Calculated properties

Q: What does PBEsol give for W_1 on Rh(110) (remark: the adatom is metastable, as it's lower once it enters or rearranges the surface)?
A: The energy change on exchange with a surface atom is -0.940 eV.

Task: estimate the rev-vdW-DF2//r2SCAN+rVV10 result for the reaction Al* + 3 F* + CH3CN(g) → Al vacancy + AlF3(CH3CN)(g) at a top Al atom (originally bonded to 6 F) on α-AlF3(01-12) at its sixfold site (1.92 nm² cell) (remark: not checked against measurements).
Answer: overall reaction energy per atom removed 3.47 eV

Q: What does r2SCAN-D4//ωB97X-D3(BJ) give for the gas-phase ion-pair formation e⁻ + WHEt5 → WEt5⁺ + H⁻ + e⁻ (remark: not checked against measurements)?
A: The thermochemical threshold energy at 0 K is 7.30 eV.

Q: What does PBE0-D3(BJ)/SMD//B3LYP-D4 give for the cleavage of the Sc–O bond by aqueous OH⁻ in the Sc(OH)2(H2O)-OSc(OH)2(H2O) cluster model of Sc2O3 (3 more waters included explicitly, 1 mol dm⁻³ etchant, proceeds by hydrolysis) (remark: this method missed its lab check; includes the metal's uptake of water; the metal may hold too few waters; forms with a further bridge, which can be much lower, were left out)?
A: The Gibbs energy of the product complex relative to the separated reactants (25 °C) is -44.1 kJ/mol.

Task: estimate the r2SCAN+rVV10 result for a loss peak (mostly the C-C stretch of CH bonded to two C and Ru) in the infrared difference spectrum (after less before, reacting groups only, field normal to the surface, 20 cm-1 line width) of the step O-H* + O-Ru(EtCp)* → (O)2Ru* + EtCpH (earlier: Ru(EtCp)(dmpd) binds at O-H and loses dmpd as Hdmpd; dmpd = 2,4-dimethylpentadienyl) on amorphous SiO2 with 4.1 OH per nm² (1.5 nm² cell) (remark: such values missed their lab check in r2SCAN+rVV10; one small patch, and a learned potential made the glass; the product may have lower forms).
Answer: harmonic wavenumber 1400 cm-1

Task: estimate the RPBE//rev-vdW-DF2 result for the reaction Ru(PF3)5* → Ru(PF3)4* + PF3* on Ru(0001) precovered with 1.9 PF3 per nm² (1.59 nm² cell) (remark: the saddle is mainly another motion than the bond's breaking; the clean surface's value is doubtful; further bonds break past the saddle).
Answer: energy of the transition state less that on the clean surface, both relative to the gas 0.03 eV

Q: What does r2SCAN give for a Zn atom (bonded to 3 O and 1 H; to 5 O without the defect; 1.72 Å from the defect) at an O vacancy holding one H (charge +1; as H on metal; the missing O was bonded to 1 Ga and 3 Zn; nearest metals Zn at 1.7 Å, Zn at 2.3 Å, Zn at 2.5 Å, Zn at 2.6 Å and Ga at 3.3 Å) in amorphous Ga-Zn-O with Ga:Zn = 1:2 (remark: such values missed their lab check; a learned potential made the glass; includes a lasting rearrangement of the glass)?
A: The quadrupole coupling C_Q of ⁶⁷Zn is 7.0 MHz and the field-gradient asymmetry η is 0.77.

Q: What does HSE06+D3(BJ) give for an interstitial O atom close to the interface of amorphous Al2O3 with single-layer MoS2 (a-Al2O3, 2.1 Å from interface 1, neighbours 1 Al + 1 O at q = +2, 2 Al + 1 H at q = -2) (remark: one site in one model; the defect moves or rebonds away from this site; this method missed its lab check)?
A: The isotropic O-17 hyperfine coupling of the atom with the most spin (charge state -1) is -51.0 MHz.

Task: estimate the LAK on r2SCAN geometries result for an O atom (bonded to 3 Ga; 2.77 Å from the defect) at an O vacancy holding one H (charge +1; as H on metal; the missing O was bonded to 3 Ga; nearest metals Ga at 2.0 Å, Ga at 2.0 Å, Ga at 2.2 Å, Ga at 3.1 Å and Ga at 3.3 Å) in am-Ga2O3 (remark: such values missed their lab check; a learned potential made the glass).
Answer: quadrupole coupling C_Q of ¹⁷O 5.22 MHz

Task: estimate the r2SCAN+rVV10 result for KTaO3 in its perovskite form ((111) thin film, +2% in-plane biaxial strain, Cm symmetry) (remark: not checked against measurements).
Answer: effective coordination number of Ta 5.9, largest displacement of Ta from its ideal site 0.08 Å and largest displacement of O from its ideal site 0.00 Å

Q: What does r2SCAN ΔSCF on r2SCAN+rVV10 geometries give for a surface O atom (bonded to 3 Zr, and to Zn of the adsorbate; 1.2 Å below the adsorbate-free surface's top heavy atom) beside intact adsorbed ZnEt2 on hydroxylated m-ZrO2(-111) slab with 4.5 bridge-bonded OH per nm² of surface (areal coverage of 0.75 per square nanometer) (remark: its lab check passed, but had no case like this; a bond of the surface opens)?
A: The core-level O 1s binding energy (from the vacuum level of the adsorbate-free surface, calibrated to one measured line) is 534.37 eV, the core-level O 1s binding-energy shift (relative to the substrate's own line) is -0.29 eV, the initial-state part of the O 1s shift (relative to the substrate's own line) is -0.24 eV and the final-state (screening) part of the O 1s shift (relative to the substrate's own line) is -0.05 eV.

Task: estimate the LDA on r2SCAN+rVV10 geometries result for an MFM capacitor of wurtzite-structure Al0.67Sc0.33N (0001) on Pt(111) and under Au(111), with the electrodes shorted (8 cation planes thick, ordered alloy with zigzag chains of the rarer cation, fcc Pt and fcc Au strained to fit the film, abrupt single-domain model) (remark: not checked against measurements; such voltages were far off in lab checks, mostly with the wrong sign).
Answer: built-in voltage (top electron barrier minus bottom, at zero displacement field) -0.06 V